Computed values

P21/c monoclinic phase of HfO₂ with Nd dopants at 6.25% of cation sites and charge-neutralizing O vacancies at 1.56% of sites, +2% biaxial strain relative to the polar phase's (001) plane, lowest-energy orientation for this phase, one Hf₃₀Nd₂O₆₃ SQS cell
functional: DFT-LDA
remark: not checked against measurements
average clamped static dielectric constant: 17.7
strain-clamped static permittivity along the film normal, with both the long axis and the twofold axis in the plane of the film: 20.2
orientationally averaged ε∞: 4.93
smallest eigenvalue of the static εr tensor at zero strain change: 14.9
intermediate principal component of the static permittivity tensor (clamped): 17.9
maximum principal value of the clamped static dielectric tensor (constant strain): 20.2

P21/c monoclinic Hf₀.₅Zr₀.₅O₂ with 6.25% Y and 3.12% Ce cation-site substitution and 1.56% compensating O-site vacancies, σ = 0, single SQS configuration, Zr₁₅Hf₁₄Y₂CeO₆₃
functional: r2SCAN+rVV10
average clamped static dielectric constant: 18.6
smallest eigenvalue of the static εr tensor at zero strain change: 15.9
intermediate principal component of the static permittivity tensor (clamped): 19.2
maximum principal value of the clamped static dielectric tensor (constant strain): 20.9

polar orthorhombic (Pca21) ZrO2 with Gd on 6.25% of the cation sites and compensating vacancies on 1.56% of the O sites, (001) film at 0% biaxial strain, one quasi-random Zr30Gd2O63 cell
functional: r2SCAN+rVV10
remark: not checked against measurements
average clamped static dielectric constant: 26.5
out-of-plane static relative permittivity of the film, strain-clamped: 31.4
orientationally averaged ε∞: 4.98
static k value along the long a-axis at fixed strain: 21.2
εb at fixed strain (static): 27.0
polar-axis (c) static dielectric constant, strain-clamped: 31.4

8-formula-unit SrHfO₃ perovskite supercell with 6 Ba substituted for Sr, constant-strain, single-domain values at 0 K for one stress-free quasirandom P2/m structure, pseudocubic axes ordered a ≤ b ≤ c
functional: DFT (PBEsol)
remark: the same calculation in r2SCAN+rVV10 missed its lab check; its symmetry isn't settled
average static permittivity ⟨εs⟩: 41.6
static relative permittivity along the a axis: 43.7
total (electronic + ionic) dielectric constant along b: 44.6
static permittivity parallel to the c axis: 36.5

HfO₂:(Gd,Nb) in the polar Pca2₁ phase, on 12.5% and 12.5% of cation sites respectively, σ = 0, single SQS configuration, Hf₂₄Gd₄Nb₄O₆₄
functional: DFT (PBEsol)
average clamped static dielectric constant: 25.7
static k value along the long a-axis at fixed strain: 22.4
εb at fixed strain (static): 28.6
polar-axis (c) static dielectric constant, strain-clamped: 26.1

monoclinic (P21/c) HfO2 with Ba on 3.12% of the cation sites and compensating vacancies on 1.56% of the O sites, clamped to the polar phase's (001) plane at -1% biaxial strain, in its own lowest orientation, one quasi-random Hf31BaO63 cell
functional: r2SCAN+rVV10
remark: not checked against measurements
average clamped static dielectric constant: 17.1
clamped static out-of-plane κ for the long axis along the film normal and the 2-fold axis in the film plane: 15.0
orientationally averaged ε∞: 4.60
smallest eigenvalue of the static εr tensor at zero strain change: 14.4
intermediate principal component of the static permittivity tensor (clamped): 18.4
maximum principal value of the clamped static dielectric tensor (constant strain): 18.6

P21/c monoclinic phase of HfO₂ with Bi dopants at 12.5% of cation sites and charge-neutralizing O vacancies at 3.12% of sites, σ = 0, single SQS configuration, Hf₂₈Bi₄O₆₂
functional: r2SCAN meta-GGA
average clamped static dielectric constant: 20.3
smallest eigenvalue of the static εr tensor at zero strain change: 16.7
intermediate principal component of the static permittivity tensor (clamped): 20.4
maximum principal value of the clamped static dielectric tensor (constant strain): 23.7

anatase TiO2 with 1 La for Ti and 1 F for O in 16 formula units, lowest arrangement found, stress-free, space group Pm, the ideal anatase cell's axes a ≤ b, single domain at 0 K and fixed strain
functional: DFT-LDA
remark: the same calculation in r2SCAN+rVV10 missed its lab check; the cell is polar, so this may be a frozen ferroelectric's response
average static permittivity ⟨εs⟩: 38.7
static relative permittivity along the a axis: 47.1
total (electronic + ionic) dielectric constant along b: 43.6
static permittivity parallel to the c axis: 25.2

Sc-doped, O-deficient tetragonal ZrO₂ (P42/nmc) with Sc on 6.25% of cation sites and compensating vacancies on 1.56% of O sites, +1% biaxial strain relative to the polar phase's (111) plane, lowest-energy orientation for this phase, one Zr₃₀Sc₂O₆₃ SQS cell
functional: r2SCAN meta-GGA
remark: the same calculation in r2SCAN+rVV10 missed its lab check
average clamped static dielectric constant: 50.3
static ε^S33 in the film frame, fourfold axis at ~55° to the film normal: 36.9
smallest eigenvalue of the static εr tensor at zero strain change: 19.3
intermediate principal component of the static permittivity tensor (clamped): 48.2
maximum principal value of the clamped static dielectric tensor (constant strain): 83.3

In-doped, O-deficient tetragonal HfO₂ (P42/nmc) with In on 6.25% of cation sites and compensating vacancies on 1.56% of O sites, 0% biaxial strain relative to the polar phase's (111) plane, lowest-energy orientation for this phase, one Hf₃₀In₂O₆₃ SQS cell
functional: r2SCAN+rVV10
remark: this method missed its lab check; the tetragonal cell is distorted, and is tetragonal only on average
average clamped static dielectric constant: 29.6
static ε^S33 in the film frame, fourfold axis at ~55° to the film normal: 31.0
smallest eigenvalue of the static εr tensor at zero strain change: 19.0
intermediate principal component of the static permittivity tensor (clamped): 32.5
maximum principal value of the clamped static dielectric tensor (constant strain): 37.1

ZrO₂:Ce in the polar orthorhombic phase at 12.5% cation substitution, the dopants filling adjacent (010) cation planes in turn, Zr₂₈Ce₄O₆₄ supercell, cell shape and volume relaxed to zero stress
functional: r2SCAN+rVV10
average clamped static dielectric constant: 29.0
static k value along the long a-axis at fixed strain: 23.2
εb at fixed strain (static): 29.2
polar-axis (c) static dielectric constant, strain-clamped: 34.5

monoclinic Hf₀.₅Zr₀.₅O₂, space group P21/c, with Lu on 6.25% and Ta on 6.25% of cation sites, σ = 0, single SQS configuration, Hf₁₄Zr₁₄Lu₂Ta₂O₆₄
functional: r2SCAN+rVV10
average clamped static dielectric constant: 18.8
smallest eigenvalue of the static εr tensor at zero strain change: 15.3
intermediate principal component of the static permittivity tensor (clamped): 19.8
maximum principal value of the clamped static dielectric tensor (constant strain): 21.4

monoclinic HfO₂, space group P21/c, with Y on 6.25% and Ta on 6.25% of cation sites, σ = 0, single SQS configuration, Hf₂₈Y₂Ta₂O₆₄
functional: HSE06 hybrid DFT
average clamped static dielectric constant: 17.6
smallest eigenvalue of the static εr tensor at zero strain change: 14.7
intermediate principal component of the static permittivity tensor (clamped): 18.2
maximum principal value of the clamped static dielectric tensor (constant strain): 19.9

rutile TiO2, (001) film strained 50% of the way to the lattice of WO2, space group I-4, the ideal rutile cell's axes a ≤ b, single domain at 0 K and fixed strain
functional: DFT (PBEsol)
remark: the same calculation in r2SCAN+rVV10 missed its lab check; undoped rutile TiO2 comes out much too soft
average static permittivity ⟨εs⟩: 126
through-thickness static relative permittivity: 193
static relative permittivity along the a axis: 92.4
total (electronic + ionic) dielectric constant along b: 92.4
static permittivity parallel to the c axis: 193

Hf₀.₅Zr₀.₅O₂:La (Pca2₁, 12.5% cation-site substitution, 3.12% of O sites vacant for charge balance), (111) growth plane, +2% biaxial strain, disorder represented by a single quasi-random Hf₁₄Zr₁₄La₄O₆₂ supercell
functional: DFT (PBEsol)
remark: not checked against measurements; the polar phase is strongly distorted; linear only in small fields
average clamped static dielectric constant: 30.9
out-of-plane static relative permittivity of the film, strain-clamped: 28.6
static k value along the long a-axis at fixed strain: 26.6
εb at fixed strain (static): 31.8
polar-axis (c) static dielectric constant, strain-clamped: 34.3

t-Hf₀.₅Zr₀.₅O₂ (P42/nmc), +2% biaxial strain relative to the polar phase's (101) plane, lowest-energy orientation for this phase, one Hf₁₆Zr₁₆O₆₄ SQS cell
functional: r2SCAN+rVV10
remark: this method missed its lab check; the tetragonal cell is distorted, and is tetragonal only on average
average clamped static dielectric constant: 35.7
static ε^S33 in the film frame, fourfold axis at ~45° to the film normal: 30.3
smallest eigenvalue of the static εr tensor at zero strain change: 18.5
intermediate principal component of the static permittivity tensor (clamped): 43.0
maximum principal value of the clamped static dielectric tensor (constant strain): 45.7

P21/c monoclinic phase of Hf₀.₅Zr₀.₅O₂ with Mn dopants at 9.38% of cation sites and charge-neutralizing O vacancies at 4.69% of sites, σ = 0, single SQS configuration, Zr₁₅Hf₁₄Mn₃O₆₁
functional: HSE06 hybrid DFT
average clamped static dielectric constant: 17.6
smallest eigenvalue of the static εr tensor at zero strain change: 15.5
intermediate principal component of the static permittivity tensor (clamped): 18.4
maximum principal value of the clamped static dielectric tensor (constant strain): 18.9

tetragonal (P42/nmc) ZrO2 with La on 12.5% of the cation sites, Si on 6.25% of the cation sites and compensating vacancies on 3.12% of the O sites, stress-free, one quasi-random Zr26La4Si2O62 cell
functional: DFT-LDA
remark: the same calculation in r2SCAN+rVV10 missed its lab check; the tetragonal cell is distorted, and is tetragonal only on average
average clamped static dielectric constant: 26.4
smallest eigenvalue of the static εr tensor at zero strain change: 24.6
intermediate principal component of the static permittivity tensor (clamped): 25.4
maximum principal value of the clamped static dielectric tensor (constant strain): 29.2

polar orthorhombic ZrO₂ (space group Pca2₁), (011) film, biaxial in-plane strain of 0%
functional: r2SCAN meta-GGA
remark: not checked against measurements
average clamped static dielectric constant: 25.8
out-of-plane static relative permittivity of the film, strain-clamped: 27.8
orientationally averaged ε∞: 5.04
static k value along the long a-axis at fixed strain: 21.9
εb at fixed strain (static): 28.0
polar-axis (c) static dielectric constant, strain-clamped: 27.6

La-substituted polar orthorhombic Hf₀.₅Zr₀.₅O₂ with La on 6.25% of cation sites, having compensating vacancies on 1.56% and uncompensated vacancies on 3.12% of its O sites, σ = 0, single SQS configuration, Hf₁₅Zr₁₅La₂O₆₁
functional: r2SCAN+rVV10
remark: not checked against measurements
average clamped static dielectric constant: 24.1
orientationally averaged ε∞: 5.57
static k value along the long a-axis at fixed strain: 21.3
εb at fixed strain (static): 25.4
polar-axis (c) static dielectric constant, strain-clamped: 25.7

P21/c monoclinic phase of Hf₀.₅Zr₀.₅O₂ with Ga dopants at 6.25% of cation sites and charge-neutralizing O vacancies at 1.56% of sites, -1% biaxial strain relative to the polar phase's (111) plane, lowest-energy orientation for this phase, one Hf₁₅Zr₁₅Ga₂O₆₃ SQS cell
functional: DFT (PBEsol)
remark: not checked against measurements; the monoclinic phase is strongly distorted
average clamped static dielectric constant: 25.5
static permittivity normal to the film at fixed strain, with its long axis at about 55° to the film's normal, its twofold axis at about 55° to the film's normal and the normal within its acute angle: 23.8
orientationally averaged ε∞: 5.08
smallest eigenvalue of the static εr tensor at zero strain change: 17.5
intermediate principal component of the static permittivity tensor (clamped): 24.9
maximum principal value of the clamped static dielectric tensor (constant strain): 34.2

tetragonal (P42/nmc) HfO₂ doped with 3.12 at.% Si (cation basis), σ = 0, single SQS configuration, Hf₃₁SiO₆₄
functional: DFT (PBEsol)
remark: the same calculation in r2SCAN+rVV10 missed its lab check; the cell is held, and may deform if free; functionals disagree widely
average clamped static dielectric constant: 69.6
smallest eigenvalue of the static εr tensor at zero strain change: 19.5
intermediate principal component of the static permittivity tensor (clamped): 92.8
maximum principal value of the clamped static dielectric tensor (constant strain): 96.5

monoclinic ZrO₂, space group P21/c, with In on 3.12% and Nb on 3.12% of cation sites, σ = 0, single SQS configuration, Zr₃₀InNbO₆₄
functional: r2SCAN+rVV10
average clamped static dielectric constant: 20.2
smallest eigenvalue of the static εr tensor at zero strain change: 16.3
intermediate principal component of the static permittivity tensor (clamped): 21.2
maximum principal value of the clamped static dielectric tensor (constant strain): 22.9

ZrO₂ in the polar orthorhombic (Pca2₁) phase with anion-site N (3.12%) and compensating vacancies on 1.56% of the O sites, (111)-oriented film, 0% biaxial strain, Zr₃₂O₆₁N₂ supercell
functional: r2SCAN meta-GGA
remark: not checked against measurements
average clamped static dielectric constant: 25.8
out-of-plane static relative permittivity of the film, strain-clamped: 26.3
orientationally averaged ε∞: 5.12
static k value along the long a-axis at fixed strain: 22.1
εb at fixed strain (static): 27.1
polar-axis (c) static dielectric constant, strain-clamped: 28.1